First-principles data

matlockite-type lead fluorobromide by HSE06 -> E_form -1.72 eV per atom
orthorhombic WMnBe in Cmcm by r2SCAN -> E_form -0.05 eV per atom
CaZn2N2 in P-3m1 by r2SCAN+rVV10 -> E_form -0.60 eV per atom
tetragonal Ra3Ba2Zr3O11 in P4mm by r2SCAN -> E_form -3.38 eV per atom
CsSbSiS4 in P21 by PBE -> E_form -0.78 eV per atom
orthorhombic TiMo in Imma by r2SCAN -> E_form -0.11 eV per atom
hexagonal UPdGa in P-62m by PBE -> E_form -0.38 eV per atom
rhombohedral lead(II) oxide in R3 by optB86b-vdW -> E_form -1.17 eV per atom; vs experimental value: PbO (phase not stated): formation enthalpy -217.32 kJ/mol (298.15 K)